We ran DFT (r2SCAN) on O6 Ru1 Sr2 Ti1 (space group #123) (pressure: 8 GPa) and found that its calculated band gap is 0.00 eV.

When Ba2 S4 Zr1 (space group #139) (+1% biaxial strain parallel to (001)) is calculated with DFT-PBE, the calculated band gap is 0.55 eV.

We ran DFT-PBE on Au1 In3 (space group #223) and found that its calculated band gap is 0.00 eV.

We ran rev-vdW-DF2 on Bi2 Ge1 Sb2 Te7 (space group #156) (-1.6% biaxial strain parallel to (0001)) and found that its calculated band gap is 0.32 eV.